[PBEsol ΔSCF on r2SCAN+rVV10 geometries] OH-terminated amorphous SiO2 (4.1 OH nm⁻²), C atom (in a molecule with no bond to the surface; bonded to 2 H, N and C; one of 2 alike) of intact adsorbed HNEt2, surface coverage 0.69 nm⁻² (remark: its lab check passed, but had no case like this; one small patch, and a learned potential made the glass; the surface is metastable, as it has a lower form; at best metastable, as a reacted form is lower): core-level C 1s binding energy (from the vacuum level of the adsorbate-free surface, calibrated to one measured line) = 291.11 eV